Computed values

We ran DFT-r2SCAN on Ca3Sb (Cmcm) and found that its magnetic moment per atom is 0.0 μB per atom.
When trigonal CuMnGaO$_{3}$ (P3m1) is calculated with r2SCAN+U, the magnetic moment per atom is 0.0 μB per atom.
We ran DFT-r2SCAN on orthorhombic YPt (Cmcm) and found that its magnetic moment per atom is 0.0 μB per atom.
We ran r2SCAN+rVV10 on MgTiTe (P3m1) and found that its magnetic moment per atom is 0.1 μB per atom.
When hexagonal WBe$_{2}$ (P6/mmm) is calculated with DFT-r2SCAN, the magnetic moment per atom is 0.0 μB per atom.
We ran DFT-r2SCAN on MnRuGa2 (Fm-3m) and found that its magnetic moment per atom is 0.9 μB per atom.
When trigonal K$_{2}$Na$_{4}$PI$_{3}$ (P$\bar{3}$m1) is calculated with DFT-r2SCAN, the magnetic moment per atom is 0.0 μB per atom.
When hexagonal La$_{5}$RuSn$_{3}$ (P6$_{3}$/mcm) is calculated with DFT-r2SCAN, the magnetic moment per atom is 0.0 μB per atom.